Computed values

low-density amorphous SiO2, one NO molecule, at the limiting aperture of a single model cell, centered 2.93 Å from the closest atom of the undeformed glass, with a nearest contact of 2.95 Å from diffusant N to network O by transition-state theory on r2SCAN+rVV10 (remark: not checked against measurements; the glass is a bond-switching model; the search can miss sites where the gas takes an electron or reacts; what the saddle joins is unconfirmed; the top is approximate, as no saddle converged; uncertain by an order of magnitude or more; a real film may be far more permeable) → decadic logarithm of the gas permeability coefficient in mol·m⁻¹·s⁻¹·Pa⁻¹ for that cell at infinite dilution and 25 °C -11.2, decadic logarithm of the gas permeability coefficient in mol·m⁻¹·s⁻¹·Pa⁻¹ for that cell at infinite dilution and 200 °C -12.1, decadic logarithm of the gas permeability coefficient in mol·m⁻¹·s⁻¹·Pa⁻¹ for that cell at infinite dilution and 400 °C -12.5, decadic logarithm of the gas permeability coefficient in mol·m⁻¹·s⁻¹·Pa⁻¹ for that cell at infinite dilution and 900 °C -12.8